Simulation summary

r2SCAN predicts that the (110) surface of WMn2Ga in Fm-3m (6.2 Å film) (remark: doubtful) has a surface energy of 1.89 J/m². PBEsol+SOC gives the (001) surface of MgHfSb in P4/nmm (14.7 Å film) (remark: doubtful: it includes the strain energy of another functional's geometry) a surface energy of 0.64 J/m². r2SCAN predicts that an Ag₂Al(100) slab in No. 129 (film thickness 7.1 Å) has a surface energy of 1.05 J/m². PBEsol predicts that a NbP₂(010) slab in No. 12 (film thickness 6.5 Å) has a surface energy of 2.04 J/m².